Simulation summary

Calculations on the (0001) surface of Fr3As (P63/mmc) (5.7 Å film) with v2-sregTM (remark: doubtful) yield a work function of 1.87 eV.

Calculations on the (110) surface plane of Co2GaGe (#225) (4.0 Å film) with r²SCAN (remark: doubtful) yield a work function of 4.52 eV.

With GGA-PBEsol, we obtain for the (100) surface plane of Sc2PdSi2 (#127) (9.5 Å film) a work function of 3.70 eV.

With GGA-PBEsol, we obtain for the (110) surface of ZrPtIn (F-43m) (9.0 Å film) a work function of 4.02 eV.

With r²SCAN, we obtain for the (11-20) surface plane of ZrAgAl (#187) (9.0 Å film) a work function of 4.34 eV.

With DFT-LDA, we obtain for the (001) surface of ScTi3 (Pmmn) (20.9 Å film) a work function of 3.46 eV.

Calculations on the (110) surface of Mg5AgSn4 (P4/mmm) (4.7 Å film) with HSE yield a work function of 4.07 eV.

With r²SCAN, we obtain for the (100) surface of Ag3Sn (I4/mmm) (4.2 Å film) (remark: doubtful: the k-mesh, or the interpolation on it, may be too coarse) a work function of 4.25 eV.

Calculations on the (11-20) surface plane of Mo2CrRuN4 (#156) (7.0 Å film) with MS-B86bl yield a work function of 4.17 eV.

With r²SCAN+SOC, we obtain for the (110) surface plane of Pd5Au4Bi (#123) (4.7 Å film) a work function of 5.00 eV.

With HSE, we obtain for the (11-20) surface plane of MgSc2Pd4Sn (#166) (9.1 Å film) a work function of 3.87 eV.

Calculations on the (101) surface of Mg4AlSn (P4/mmm) (3.9 Å film) with r²SCAN yield a work function of 3.76 eV.